Computed values

Crystal  Symmetry  Case  experiment  Functional  Remark  Specific surface energy [J m-2]
KZn2Ga2  P4/nmm  (100) facet, 8.9 Å thin film  -  PBE  -  0.48
InGaPSb  R3m  (11-20) surface, 4.3 Å film  -  PBEsol  doubtful: it includes the strain energy of another functional's geometry  0.36
CuO  P42/mmc  (101) facet, 10.3 Å thin film  -  RPBE  -  0.65
NiSi2  Fm-3m  (111) facet, 9.4 Å thin film  -  PBE  doubtful: it includes the strain energy of another functional's geometry  1.09
RuCo2  P-3m1  (0001) facet, 12.5 Å thin film  -  LDA  doubtful: it includes the strain energy of another functional's geometry  2.90
Pb3Sn2S5  C2/m  (010) facet, 5.8 Å thin film  -  PET-OMat-S (machine-learned potential)  -  0.05
ordered Sn0.4Ge0.6Se0.4Te0.6  Cm  (010) facet, 4.2 Å thin film  -  PBE  doubtful: it includes the strain energy of another functional's geometry  0.11
Co2Al3  C2/m  (100) facet, 3.7 Å thin film  -  PBEsol  -  1.55
TaTe4  P4/mcc  (110) facet, 18.4 Å thin film  -  PBEsol  -  0.27
MnP-type PtGe  Pnma  (100) surface, 5.7 Å film  -  PBE  doubtful: it includes the strain energy of another functional's geometry  1.21
tetragonal Pt2Si  -  (100) facet, 7.9 Å thin film  -  PBE  doubtful: it includes the strain energy of another functional's geometry  1.47
CaZrBi2  R-3m  (11-20) facet, 4.3 Å thin film  -  PBE  -  0.57
SrPbTe2  R-3m  (11-20) facet, 4.7 Å thin film  -  PBEsol  doubtful: it includes the strain energy of another functional's geometry  0.39
beta-GaAlO3  C2/m  (100) surface, 17.7 Å film  -  PBE+D3(BJ)  doubtful: it includes the strain energy of another functional's geometry  0.96
TiRuO4  Cmmm  (010) facet, 10.0 Å thin film  -  LDA  doubtful: it includes the strain energy of another functional's geometry  1.02
TaGeSi  P3212  (0001) facet, 11.1 Å thin film  -  PET-OMAD-S (machine-learned potential)  -  1.97
RuRhCoAl3  Amm2  (010) surface, 4.1 Å film  -  r2SCAN  -  2.53
Ta3Ge4Si2  C2  (001) facet, 13.4 Å thin film  -  PBEsol  -  2.27
Co  Fd-3m  (111) surface, 5.6 Å film  Co (phase not stated): mean surface energy 2.282 J/m² (high temperature, printed temperature unit doubtful)  PBE  -  2.40
Rh  Fm-3m  (111) facet, 10.9 Å thin film  -  PBEsol  -  2.41
omega-phase Ti  -  (10-10) facet, 10.6 Å thin film  Ti (phase not stated): mean surface energy 1.69 J/m² (at melting point)  MEAM (force field)  -  2.77
ordered PtGe0.5Si0.5  Pmc21  (010) facet, 12.0 Å thin film  -  PBEsol  -  1.95
IrNiGeSi  Pmn21  (100) surface, 5.3 Å film  -  PBE  -  1.72
ordered Ga0.8Al0.2As  I-4  (100) facet, 18.2 Å thin film  -  PBEsol  doubtful: it includes the strain energy of another functional's geometry  1.00